GeSe<sub>2</sub> with an amorphous structure, one H2 molecule, at one cell's bottleneck, in a ring of 10 Ge and 10 Se atoms, centred 2.5 Å from the nearest atom of the undisturbed glass, closest contact H to Se 2.54 Å; r²SCAN+rVV10 (remark: a learned potential made the glass); length of the hop over the barrier: 6.5 Å; largest net move of an atom of the glass in the hop over the barrier: 0.1 Å; barrier of that single hop from its shallower side (at coarser settings): 0.26 eV; barrier of that single hop from its deeper side (at coarser settings): 0.30 eV
GeO<sub>2</sub> with an amorphous structure, one triplet O2 molecule, at one cell's bottleneck, in a ring of 8 Ge and 8 O atoms, centred 1.44 Å from the nearest atom of the undisturbed glass, closest contact O to O 2.57 Å; r²SCAN+rVV10 (remark: a learned potential made the glass; bonds of the glass change; the search can miss sites where the gas takes an electron or reacts; the barrier is only a lower bound for its path); length of the hop over the barrier: 3.0 Å; largest net move of an atom of the glass in the hop over the barrier: 1.3 Å; barrier of that single hop from its shallower side (at coarser settings): 0.00 eV; barrier of that single hop from its deeper side (at coarser settings): 1.02 eV